Formula, Method, Remark, Result, measured
cubic NbN(100)/tetragonal PrOCl(001) stack, r²SCAN+rVV10 with HSE06 band edges, this method failed a lab check: a barrier's change between two metals on one substrate; 4f levels left out, electron Schottky barrier 1.11 eV; hole Schottky barrier 4.79 eV, -
GaAs(001) covered by Zn, r²SCAN with HSE06 band edges, this method failed a lab check: a barrier's change between two contacts on one III–V crystal; this method failed a lab check: a barrier's change between two nitrides or other such compounds on Si or Ge, electron Schottky barrier 0.673 eV; hole Schottky barrier 0.553 eV, "Zn on GaAs: Schottky barrier for electrons = 0.93 eV (n-type, excimer-laser-deposited Zn at 35 mJ/cm2, ideality factor 1.1, I-V and internal photoemission), Schottky barrier for holes = 0.35 eV (p-type, after heat-induced Zn penetration of native oxide)"
InAs(001) covered by Sc, r²SCAN with HSE06 band edges, this method failed a lab check: a barrier's change between two contacts on one III–V crystal; this method failed a lab check: a barrier's change between two nitrides or other such compounds on Si or Ge, electron Schottky barrier -0.682 eV; hole Schottky barrier 0.931 eV, -
orthorhombic W2C(010)/tetragonal KAgO(110) stack, r²SCAN+rVV10 with HSE06 band edges, this method failed a lab check: a barrier's change between two metals on one substrate, electron Schottky barrier 1.26 eV; hole Schottky barrier 1.69 eV, -
R-3c Zr3O(10-11) on Fm-3m HgF2(100), r²SCAN+rVV10 with HSE06 band edges, this method failed a lab check: a barrier's change between two metals on one substrate, electron Schottky barrier -0.370 eV; hole Schottky barrier 2.85 eV, -
I4/m Hf5Te4(100) on Pca21 ZrO2(100), r²SCAN+rVV10 with HSE06 band edges, this method failed a lab check: a barrier's change between two metals on one substrate, electron Schottky barrier 1.16 eV; hole Schottky barrier 4.34 eV, -
Sn(100)/ZrO2(110) (polar orthorhombic hafnia type), r²SCAN+rVV10 with HSE06 band edges, -, electron Schottky barrier 1.78 eV, -
Co(10-10)–1L GaSe interface, r²SCAN+rVV10 with HSE06 band edges, "this method failed a lab check: a barrier's change between two contacts, against spectra", electron Schottky barrier 0.759 eV; hole Schottky barrier 2.23 eV, -
hexagonal NiSb(0001)/orthorhombic YAlO3(110) stack, r²SCAN+rVV10 with HSE06 band edges, this method failed a lab check: a barrier's change between two metals on one substrate, electron Schottky barrier 3.29 eV; hole Schottky barrier 4.07 eV, -
cubic Pd(100)/SiC(100) [F-43m] stack, r²SCAN+rVV10 with HSE06 band edges, this method failed a lab check: a barrier's change between two metals on one substrate, electron Schottky barrier 0.614 eV; hole Schottky barrier 1.61 eV, "Pd on SiC (4H): Schottky barrier for electrons = 1.18 eV ((0001) face, as deposited, ideality factor 1.35, C-V)"
cubic Mo3Ga(110)/orthorhombic AlTaO4(010) stack, r²SCAN+rVV10 with HSE06 band edges, this method failed a lab check: a barrier's change between two metals on one substrate, electron Schottky barrier 0.691 eV; hole Schottky barrier 4.29 eV, -
monoclinic Ni5Ge3(001)/hexagonal GaN(10-10) stack, r²SCAN+rVV10 with HSE06 band edges, this method failed a lab check: a barrier's change between two metals on one substrate, electron Schottky barrier 1.15 eV; hole Schottky barrier 2.04 eV, -